SevenNet-0 (machine-learned potential) predicts that Li2HgPbO4 (I-42m) (remark: doubtful: it relaxed to a cell whose proportions differ from the given one's by over 8%) has a bulk modulus B of 56 GPa.
HSE06 predicts that orthorhombic PdZnTi₄ (Cmmm, no. 65) has a bulk modulus B of 137 GPa.
PET-OMAD-S (machine-learned potential) gives tetragonal Ga₆CuLa (P4/mmm, no. 123) a bulk modulus B of 70 GPa.
vdW-DF3-opt2 gives cubic CdZn₃O₄ (Pm3̄m, no. 221) a bulk modulus B of 164 GPa.
PET-MAD-S 1.6 (machine-learned potential) gives cubic HfHgF₆ (Fm3̄m, no. 225) a bulk modulus B of 72 GPa.
PBEsol predicts that tetragonal Pd₂CaP₂ (P4/mmm, no. 123) has a bulk modulus B of 119 GPa.
PBEsol predicts that CuYO2 (C2/m) has a bulk modulus B of 127 GPa.
SevenNet-0 (machine-learned potential) predicts that tetragonal AlEuSr₂ (P4mm, no. 99) has a bulk modulus B of 17 GPa.
PBEsol gives tetragonal Zn₂Y₃Sr (P4/mmm, no. 123) a bulk modulus B of 39 GPa.
PBEsol gives KCaP (P4/nmm) a bulk modulus B of 26 GPa.
PBEsol predicts that tetragonal SnCu₂Ag (P4mm, no. 99) has a bulk modulus B of 102 GPa.
MACE-MPA-0 (machine-learned potential) gives NbVRe2 (Fm-3m) a bulk modulus B of 321 GPa.